Simulation summary

Q: What does optB86b-vdW give for tellurium replacing tungsten in scheelite strontium tungsten oxide (1-in-10 replacement) (remark: doubtful: it includes the strain energy of another functional's geometry)?
A: The substitution energy E_sub is 5.35 eV.

Task: estimate the r2SCAN+D3(BJ) result for Nb substituting for Hf (5-fold site) in Hf3S4Te2 in C2/m (1 in 9).
Answer: substitution energy E_sub 2.39 eV